amorphous In-Zn-O with In:Zn = 1:1, Zn atom (bonded to 4 O; 2.62 Å from the defect) (the lower in coupling of 2 such) at interstitial H (charge +1; as a hydroxyl; nearest metals Zn at 2.5 Å, Zn at 2.6 Å, Zn at 2.6 Å, Zn at 2.7 Å and Zn at 2.7 Å) | HSE06 on r²SCAN geometries (remark: such values missed their lab check; a learned potential made the glass; the structure isn't a minimum in HSE06; includes a lasting rearrangement of the glass) | ⁶⁷Zn NQCC (C_Q) -16.9 MHz
the gas-phase dissociative electron attachment e⁻ + SeHF → SeH + F⁻ | r²SCAN-D4//ωB97X-D3(BJ) (remark: not checked against measurements) | reaction threshold energy from thermochemistry at 0 K -0.03 eV
low-density amorphous structure of InGaZnO4 at 5.24 grams per cubic centimetre, O atom (bonded to 2 In and 1 Ga; 2.92 Å from the defect) at an O vacancy holding one H (charge -1; as H on metal; the missing O was bonded to 2 Ga and 2 Zn; nearest metals Ga at 1.8 Å, Zn at 2.5 Å, Ga at 2.9 Å, In at 3.3 Å and Zn at 3.5 Å) | HSE06 on r²SCAN geometries (remark: such values missed their lab check; a learned potential made the glass; it may ionize in a larger cell; metals trap two of the electrons, and in HSE06 such forms are almost never as stable as charge +1; includes a lasting rearrangement of the glass; the sign means little, as η is near 1) | NQCC C_Q for ¹⁷O -3.85 MHz
gas-phase dissociative ionization e⁻ + Si2H5(NiPr2) → SiH3SiH2NCH(CH3)2 + iPr⁺ + 2 e⁻, parent molecule: (diisopropylamino)disilane | B2GP-PLYP-D3(BJ)//ωB97X-D3(BJ) (remark: not checked against measurements) | reaction threshold energy from thermochemistry at 0 K 10.71 eV